At the optB88-vdW level, a neutral Ga-on-Te antisite (next to 1 Ga and 2 V) in GaVTe4 (P2/m) (24-atom cell) shows a DOS within ~0.4 eV of EF of 0.567 states/eV per atom, a spin polarization near EF of -0.44 %, a net spin magnetisation per cell of 1.079 Bohr magnetons and a maximum local spin moment of 1.691 Bohr magnetons.

According to MACE-MPA-0 (machine-learned potential), a neutral O self-interstitial (O_i) in rutile SnO2 (O-rich case, periodic cell with 24 atoms) has a defect formation enthalpy ΔHf of 2.33 eV.